Formula  Theory  Remark  Nearest-neighbour distance to Cu at the saddle point for the most facile hop [Å]  zTS − z_top(clean) for the lowest-barrier hop [Å]  Bader charge at the transition state for the most favourable hop [e]  Absolute Hirshfeld spin moment of the adatom at the saddle point of the easiest hop [μ_B]
a single W adatom on Cu(100) with Ag in a quarter of its top layer  r2SCAN+rVV10  the added element's arrangement is assumed  2.38  1.70  0.22  4.10